Computed values

Ag2SnPbTe4 [Fmm2] by DFT-HSE06 (remark: doubtful: it includes the strain energy of another functional's geometry) -> formation energy -0.22 eV per atom
Ga2 In1 La1 Pd1 [Imm2] by PET-OMat-S (machine-learned potential) -> formation energy -0.67 eV per atom
Mn3 Ni4 Pt1 [I4/mmm] by DFT-PBEsol -> formation energy -0.05 eV per atom
S1 Te5 Y4 [C2/m] by DFT-r2SCAN -> formation energy -1.71 eV per atom
Co1 Cu6 [Fmmm] by MACE-MPA-0 (machine-learned potential) -> formation energy 0.08 eV per atom
Au3 Cu1 S2 [I4₁/amd] by PBEsol+D3(BJ) (remark: doubtful: it includes the strain energy of another functional's geometry) -> formation energy 0.05 eV per atom
Al1 C1 N1 Nb1 [C2/m] by DFT-PBEsol -> formation energy -0.67 eV per atom
GaAl5P5As [P3m1] by PET-OMat-S (machine-learned potential) -> formation energy -0.57 eV per atom
t-zirconium oxide by DFT-r2SCAN (remark: doubtful: it includes the strain energy of another functional's geometry) -> formation energy -3.74 eV per atom [experiment: ZrO2 (monoclinic, P21/c): formation enthalpy = -1100.6 kJ/mol (298 K)]
In2 N3 Ti1 [Cmmm] by DFT-r2SCAN -> formation energy -0.35 eV per atom
S3 Se7 V2 Zr3 [P3m1] by rev-vdW-DF2 -> formation energy -1.13 eV per atom
Cs2 O6 Pd1 Te1 [P-3m1] by r²SCAN-L -> formation energy -1.24 eV per atom